Calculated properties

Compound; Symmetry; System; Method; Remark; Result
Sn2GeS3Se3; P3m1; neutral S-on-Ge antisite defect, 36-atom simulation cell, with respect to the elemental phases; optB86b-vdW; doubtful: it includes the strain energy of another functional's geometry; formation energy 1.40 eV
Zr5Pt3; P63/mcm; Hf substituting for Zr (8-fold site), 1 in 20; r2SCAN+rVV10+SOC; -; density of states within about 0.4 eV of the Fermi level 0.885 states/eV per atom
PtZn3(1 0 0) slab; Pmmn; film 6.5 angstroms in thickness; OFR2; doubtful: it includes the strain energy of another functional's geometry; surface energy 1.12 J/m2
La8P4S3; C2/m; -; rev-vdW-DF2; -; density of states within about 0.4 eV of the Fermi level 0.598 states/eV per atom
ordered Rb0.5K2.5P; P3m1; Ge atom occupying a P lattice site (next to 8 K and 3 Rb), site fraction 1/6; r2SCANh; -; "net spin moment of the cell 1 μB; largest spin moment on one atom 0.276 μB"
MgZnTe2; Pmn21; -; DFT (r2SCAN); -; bulk modulus 43 GPa
Mo4Co3; P6/mmm; vanadium atom occupying a Mo lattice site (14-fold site), 6.25% V doping; r2SCAN+rVV10; -; density of states within about 0.4 eV of the Fermi level 0.985 states/eV per atom
PdAl4Si; I41/amd; (110) surface, 10.5 Å film; hybrid DFT (HSE06); -; calculated band gap 0.00 eV
CuAuAl2Se4; I-4; -; DFT (r2SCAN); -; "hole mass (harmonic mean over directions) 0.474 m_e; shear modulus (Hill average) 17.22 GPa; Young's modulus (Hill average) 47.76 GPa; Poisson's ratio (Hill average) 0.387; longitudinal speed of sound in a polycrystal 4.034 km/s; transverse speed of sound in a polycrystal 1.734 km/s"
FeSi2 (iron disilicide); Cmce; Ti atom occupying a Fe lattice site (site 2 of 2), site fraction 1/8; DFT (r2SCAN); -; "lattice constant a 10.02 Å; lattice constant b 7.748 Å; lattice constant c 7.809 Å; mean distance from the doped site to its 8 nearest neighbours 2.550 Å; change in volume per atom 3.297 %"
CaAu2Si2; I4/mmm; (100) surface, 12.9 Å film; r2SCAN+SOC; -; work function 4.32 eV
RbRuCl6; R-3m; -; optB88-vdW; -; largest spin moment on one atom 1.772 μB
BaSr2S3; C2/c; -; r2SCAN+D3(BJ)+SOC; -; formation energy -2.54 eV/atom
Nb3TiC2Ge2; P3m1; -; r2SCAN+SOC; -; density of states within about 0.4 eV of the Fermi level 0.445 states/eV per atom
SnHf2MoS8; C2/m; neutral missing Hf atom, 24-atom simulation cell; DFT (r2SCAN); -; density of states within about 0.4 eV of the Fermi level 0.294 states/eV per atom
MgCdCoAs2O8; P1; -; PBEsol+SOC; -; "largest spin moment on one atom 2.567 μB; largest orbital moment on one atom, in size 0.151 μB"